We ran HSE06 on a substitutional zinc impurity next to a substitutional germanium impurity in Si (charge 0, spin 1, about Cs symmetry, nucleus: Ge with 3 Si at 2.37 to 2.40 Å and 1 Zn at 2.50 Å, part of the defect and with the most spin) (remark: the ground state is unsure; the isotropic part lacks core polarization) and found that its isotropic ⁷³Ge hyperfine coupling a is -17.8 MHz and its axial ⁷³Ge hyperfine coupling b (A∥ = a + 2b) is -7.59 MHz. When the gas-phase reaction SiMe2 → SiMe + Me is calculated with a collision-limit estimate on CCSD(T)//PBE0-D3(BJ) (remark: not checked against measurements), the log10 of an upper bound on the high-pressure rate constant in s⁻¹ (200 °C) is -16.3, the log10 of an upper bound on the high-pressure rate constant in s⁻¹ (300 °C) is -10.4 and the log10 of an upper bound on the high-pressure rate constant in s⁻¹ (400 °C) is -6.3.